We ran r2SCAN+rVV10 on the reaction Hf(NEtMe)4 → C12H31HfN4* + H* (by C-H scission; Hf(NEtMe)4 = tetrakis(ethylmethylamido)hafnium) on model Ru native oxide: disordered RuO2 overlayer on Ru(0001), 3.8 OH per nm² (1.57 nm² supercell) (remark: a structure isn't fully relaxed; one patch of a glass that a learned potential made) and found that its C–H separation at the saddle point for the bond that breaks is 1.61 Å and its lower limit of the transition-state imaginary frequency is 443 1/cm. We ran r2SCAN+rVV10 on the reaction HfCp(OMe)3 → C8H13HfO3* + H* (by C-H scission, on the surface's metal atoms; HfCp(OMe)3 = (cyclopentadienyl)trimethoxohafnium) on distorted bare cubic TaN(100) surface (1.54 nm² supercell) (remark: a structure isn't fully relaxed; the ideal slab's distortion is peculiar to this cell) and found that its C–H separation at the saddle point for the bond that breaks is 1.52 Å, its lower limit of the transition-state imaginary frequency is 980 1/cm and its zero-point vibrational energy (ZPVE) correction to the transition-state energy vs separated reactants is -0.07 eV. We ran r2SCAN+rVV10 on the reaction C2H5O* → C2H4O + H* at a full inhibitor layer of ethanol (bound by EtOH → C2H5O* + ½ H2; 5.4 per nm²) on clean Co(0001) (1.47 nm² supercell) and found that its C–H separation at the saddle point for the bond that breaks is 1.63 Å, its smallest of the 3 scissile oxygen–cobalt bond distances at the transition state is 2.02 Å, its longest of the 3 scissile O–Co bond lengths in the TS geometry is 2.11 Å, its lower limit of the transition-state imaginary frequency is 881 1/cm and its ZPE correction to the barrier is -0.19 eV. We ran r2SCAN+rVV10 on the reaction Ru(cymene)(chd) → C16H21Ru* + H* (by C-H scission; Ru(cymene)(chd) = (1,3-cyclohexadiene)(p-cymene)ruthenium) on clean Pt(111) (1.07 nm² supercell) (remark: crowded by its periodic images; its electronic state is in doubt) and found that its C–H separation at the saddle point for the bond that breaks is 1.38 Å, its lower limit of the transition-state imaginary frequency is 292 1/cm and its zero-point vibrational energy (ZPVE) correction to the transition-state energy vs separated reactants is -0.22 eV. We ran r2SCAN+rVV10 on the reaction Ru(dmbd)(CO)3 → C9H9O3Ru* + H* (by C-H scission; Ru(dmbd)(CO)3 = tricarbonyl(2,3-dimethylbutadiene)ruthenium) on bare (110) face of NiAl (0.92 nm² supercell) (remark: other bonds change too) and found that its C–H separation at the saddle point for the bond that breaks is 1.66 Å and its lower limit of the transition-state imaginary frequency is 1133 1/cm.